Simulation summary

## PO_ads → O_ads + P_ads on the (101̄5) surface of ruthenium
r²SCAN+rVV10//rev-vdW-DF2 results
remark: the same calculation in rev-vdW-DF2 missed its lab check
activation energy from the adsorbed reactant: 0.62 eV